r2SCAN+rVV10 run on (101) surface of α-cristobalite SiO2 with 4.9 Q³ silanols/nm², band of the skeletal bend at C bonded to three C and Ru (mixed with the C-C stretch of CH3 bonded to C; the highest in wavenumber of 4 such; one mode per cell) at the reacting site after the step O-H* + Ru(EtCp)(dmpd) → O-Ru(dmpd)* + EtCpH (dmpd = 2,4-dimethylpentadienyl), 1.6 nm² cell (remark: not checked against measurements; the product may have lower forms) finished: infrared intensity per cell for polarization perpendicular to the surface = 2.6 km/mol
GGA-PBEsol run on amorphous InGaZnO4 with 6.9 OH per nm², band of the rock of CH3 bonded to C (mixed with the C-C stretch of CH3 bonded to C; the 3rd highest in wavenumber of 3 such; 2 modes per cell) at the reacting site after the step O-AlMe(OiPr)* + H2O → O-Al(OH)(OiPr)* + CH4 (earlier: AlMe2(OiPr) monomer binds at O-H and loses Me as CH4), 1.2 nm² cell (remark: not checked against measurements; one small patch, and a learned potential made the glass; the product may have lower forms; rough, from few k-points) finished: infrared intensity per cell, sum of the two in-plane polarizations = 2.7 km/mol
GGA-PBEsol run on hydroxylated m-HfO2(001) with 7.6 bridging OH/nm², band of the O-H stretch of weakly hydrogen-bonded OH bonded to two Hf (the lower in wavenumber of 2 such; one mode per cell) at the reacting site after the step O-H* + (O)2HfCl2* → (O)3HfCl* + HCl (earlier: HfCl4 binds at O-H and loses Cl as HCl, then the grafted group loses Cl as HCl to another O-H; one surface proton had also moved), 1.1 nm² cell (remark: not checked against measurements; the product may have lower forms) finished: infrared intensity per cell for polarization perpendicular to the surface = 4.6 km/mol
rev-vdW-DF2 run on amorphous Si3N4 at surface coverages of 4.3 nm⁻² for NH2 and 4.3 nm⁻² for NH, band of the C-H stretch of CH3 bonded to N (the 3rd highest in wavenumber of 3 such; one mode per cell) at the reacting site after the step N-H* + Hf(NMe2)4 → N-Hf(NMe2)3* + HNMe2, 1.2 nm² cell (remark: not checked against measurements; one small patch, and a learned potential made the glass; the product may have lower forms) finished: infrared intensity per cell for polarization perpendicular to the surface = 0.0 km/mol
GGA-PBEsol run on AlN(10-10) fully covered with Al–OH and N–H groups (one adsorbate per top-layer Al or N), band of the bend of OH bonded to Al (2 modes per cell) at the reacting site after the step O-H* + HfCl4 → O-HfCl3* + HCl, 0.9 nm² cell (remark: not checked against measurements; the product may have lower forms) finished: infrared intensity per cell for polarization perpendicular to the surface = 39 km/mol
GGA-PBEsol run on bare (110)-oriented Mo, band of the rock of CH3 bonded to Mo and Si (the 2nd highest in wavenumber of 3 such; 2 modes per cell) at the reacting site after the step SiHMe3 → SiMe3* + H*, 1.1 nm² cell (remark: not checked against measurements; the product may have lower forms) finished: infrared intensity per cell for polarization perpendicular to the surface = 0.4 km/mol
GGA-PBEsol run on Si(100)-(2×1), with one H on each dimer atom, band of the skeletal bend at CH bonded to two C (the lower in wavenumber of 2 such; one mode per cell) at the reacting site after the step Si-H* + CoCp2 → Si-C5H5* + CoH(C5H5), 1.2 nm² cell (remark: not checked against measurements; the product may have lower forms; rough, from few k-points) finished: infrared intensity per cell, sum of the two in-plane polarizations = 49 km/mol
GGA-PBEsol run on a-Si2N2O with NH2, OH and NH surface densities of 1.7, 3.4 and 3.4 nm⁻², band of the O-H stretch of weakly hydrogen-bonded OH bonded to Si (one mode per cell), 1.2 nm² cell (remark: not checked against measurements; one small patch, and a learned potential made the glass) finished: infrared intensity per cell for polarization perpendicular to the surface = 13 km/mol
r2SCAN+rVV10 run on bare (111)-oriented Ir, band of the C-C stretch of CH3 bonded to C (mixed with the antisymmetric deformation of CH3 bonded to C; one mode per cell) at the reacting site after the step Pt(MeCp)Me3 → Pt(MeCp)Me2* + Me*, 1.0 nm² cell (remark: not checked against measurements; other bonds also changed, which the equation doesn't show; the product may have lower forms) finished: infrared intensity per cell for polarization perpendicular to the surface = 6.5 km/mol
rev-vdW-DF2 run on Si0.5Ge0.5(100) in which the dimer Si carries OH and the dimer Ge carries H, alternating sides along the row, band of the rock of CH3 bonded to Si (mixed with the antisymmetric Si-C stretch of CH3 bonded to Si; the 2nd highest in wavenumber of 3 such; 2 modes per cell) at the reacting site after the step O-H* + SiMe3(NMe2) → O-SiMe3* + HNMe2, 1.2 nm² cell (remark: not checked against measurements; one random arrangement of the alloy; the product may have lower forms) finished: infrared intensity per cell for polarization perpendicular to the surface = 10 km/mol
rev-vdW-DF2 run on bare (0001)-oriented Ru, band of the rock of CH3 bonded to three Ru (the higher in wavenumber of 2 such; one mode per cell) at the reacting site after the step GaMe3 → GaMe2* + Me*, 1.0 nm² cell (remark: not checked against measurements; the product may have lower forms) finished: infrared intensity per cell for polarization perpendicular to the surface = 0.0 km/mol
rev-vdW-DF2 run on bare (111)-oriented Cu, band of the bend of CH bonded to two C and Cu (mixed with the C-C stretch of CH bonded to two C and Cu; C-C stretch of CH bonded to two C; the highest in wavenumber of 8 such; 2 modes per cell) at the reacting site after the step RuCp2 → Ru(C5H5)* + C5H5*, 0.9 nm² cell (remark: not checked against measurements; the product may have lower forms) finished: infrared intensity per cell for polarization perpendicular to the surface = 0.0 km/mol